Computed values

According to r²SCAN, Al on Si's site next to a vacancy of O in HfSiO4 in I41/amd (in its lowest form at each charge) (remark: the pair may not be bound; not checked against measurements) has a (0/−1) defect level above the top of the valence band of 3.36 eV, a pressure derivative of the (0/-1) level position above the valence-band maximum of -4 meV/GPa and a pressure dependence of the (0/-1) level depth below EC, d(EC − ET)/dP of 29 meV/GPa. At the r2SCAN+rVV10 with HSE06 band edges level, interstitial manganese (Mn_i) in 3R-MoS2 (remark: a lower state may be missing; less sure for a partly filled d or f shell; a charge may not be stable) shows a (+1/−1) defect level above the top of the valence band of 1.36 eV and a (+1/−1) defect level below the bottom of the conduction band of 0.07 eV. At the r²SCAN level, a zirconium vacancy defect (VZr) in zircon (ZrSiO4) (overall spin moment 1 μB when the defect charge is -1, 0 μB when it is -2) (remark: one charge is never the lowest (negative U); this method missed its lab check) shows a (−1/−2) defect level above the top of the valence band of 0.75 eV and a (−1/−2) defect level below the bottom of the conduction band of 4.48 eV. At the r2SCAN+rVV10 on r2SCAN geometries level, a single interstitial Ta atom in a-SiO2 (averaged over the lowest-energy site in each cell) (remark: not checked against measurements; a learned potential made the glass) shows a (+3/+2) defect level above the top of the valence band of 1.19 eV, a (+2/+1) defect level above the top of the valence band of 2.10 eV and a (+1/0) defect level above the top of the valence band of 3.30 eV. According to DD-r2SCAN, the complex formed by a scandium vacancy defect and a nitrogen-for-oxygen substitution (VSc–NO) in cubic Sc2O3 in Ia-3, no. 206 (ground-state structure at each charge state q) (remark: not checked against measurements) has a (+2/+1) defect level above the top of the valence band of 2.58 eV, a pressure derivative of the (+2/+1) level position above the valence-band maximum of -20 meV/GPa and a pressure dependence of the (+2/+1) level depth below EC, d(EC − ET)/dP of 29 meV/GPa. According to r²SCAN, the complex formed by a germanium vacancy defect and a phosphorus-for-germanium substitution (VGe–PGe) in zinc-blende SiGe (ordered-alloy cell, spin magnetization 0 μB with defect charge +1 and 1 μB with defect charge 0, defect charge 0 taken in a metastable atomic arrangement) (remark: the same atoms are lower as another defect; this method missed its lab check) has a (+1/0) defect level above the top of the valence band of 0.02 eV and a (+1/0) defect level below the bottom of the conduction band of 0.76 eV. According to r2SCAN with HSE06 band edges, a selenium-for-fluorine substitution (SeF) in rhombohedral AlF3 (remark: the host's gap may be too narrow; this method missed its lab check) has a (+1/0) defect level above the top of the valence band of 4.30 eV, a (+1/0) defect level below the bottom of the conduction band of 6.21 eV, a (0/−1) defect level above the top of the valence band of 6.80 eV and a (0/−1) defect level below the bottom of the conduction band of 3.72 eV. According to DD-r2SCAN, a rhodium-for-zinc substitution (RhZn) in ZnO (ground-state structure at each charge state q) (remark: not checked against measurements) has a (+1/0) defect level above the top of the valence band of 1.57 eV, a pressure derivative of the (+1/0) level position above the valence-band maximum of -13 meV/GPa and a pressure dependence of the (+1/0) level depth below EC, d(EC − ET)/dP of 29 meV/GPa. According to r2SCAN with HSE06 band edges, interstitial Au in tetragonal PbTiO3 in P4mm (remark: a lower state may be missing; spin-orbit coupling matters here, and is left out; less sure for a partly filled d or f shell; the host's gap is unsure) has a (+3/+1) defect level above the top of the valence band of 1.22 eV and a (+3/+1) defect level below the bottom of the conduction band of 1.84 eV. At the r²SCAN level, the complex formed by an oxygen self-interstitial and an indium-for-gallium substitution (O_i–In_Ga) in beta-Ga2O3 in C2/m, no. 12 (ground-state structure at each charge state q) (remark: the pair may not be bound; not checked against measurements) shows a (+1/0) defect level above the top of the valence band of 0.60 eV, a pressure derivative of the (+1/0) level position above the valence-band maximum of -3 meV/GPa and a pressure dependence of the (+1/0) level depth below EC, d(EC − ET)/dP of 48 meV/GPa. At the DD-r2SCAN level, the complex formed by an oxygen vacancy defect and a carbon-for-oxygen substitution (VO–CO) in monoclinic HfO2 (4-fold Hf-coordinated O site (mean distance 2.20 Å) and 4-fold Hf-coordinated O site (mean distance 2.20 Å), total magnetic moment 1 μB for q = -1 and 0 μB for q = -2, metastable configuration for q = -1) shows a (−1/−2) defect level above the top of the valence band of 4.90 eV and a (−1/−2) defect level below the bottom of the conduction band of 1.68 eV. At the DD-r2SCAN level, a scandium-for-yttrium substitution (ScY) in C-type Y2O3 (6-coordinate Y site, mean Y–O bond length 2.28 Å, spin-only moments 0 μB (charge 0) and 1 μB (charge -1)) (remark: the host itself traps this carrier about as well) shows a (0/−1) defect level above the top of the valence band of 6.16 eV and a (0/−1) defect level below the bottom of the conduction band of 0.65 eV. According to r2SCAN with HSE06 band edges + a polaron self-interaction correction, a potassium-for-gallium substitution (KGa) in cubic Al3GaP4 in P-43m, no. 215 (ordered phase of the alloy) (remark: a charge may not be stable) has a (−1/−2) defect level above the top of the valence band of 1.47 eV and a (−1/−2) defect level below the bottom of the conduction band of 0.84 eV. According to DD-RSH-CAM, a chromium-for-aluminum substitution (CrAl) in cubic Al3InP4 in P-43m, no. 215 (ordered phase of the alloy) (remark: less sure for a partly filled d or f shell; a charge may not be stable; this method missed its lab check) has a (+1/0) defect level above the top of the valence band of 0.08 eV and a (+1/0) defect level below the bottom of the conduction band of 2.47 eV. At the HSE level, Pt on B's site in BN in F-43m (remark: not converged with the cell's size; spin-orbit coupling matters here, and is left out; less sure for a partly filled d or f shell; a charge may not be stable; the host's gap may be too narrow) shows a (−2/−3) defect level above the top of the valence band of 5.60 eV and a (−2/−3) defect level below the bottom of the conduction band of 0.19 eV. At the HSE level, the complex formed by a gallium vacancy defect and a beryllium-for-gallium substitution (VGa–BeGa) in GaN (overall spin moment 2 μB when the defect charge is 0, 3 μB when it is -1) (remark: the same atoms are lower as another defect; may be a broken-symmetry spin state; the spin is unsure) shows a (0/−1) defect level above the top of the valence band of 1.05 eV and a (0/−1) defect level below the bottom of the conduction band of 2.16 eV.